Formula & Space group & Theory & Mean interatomic distance between potassium and its 17 nearest neighbouring atoms [Å] \\
\hline
monoclinic Cu3 K1 S2 & C2/m, #12 & PBEsol & 3.478 \\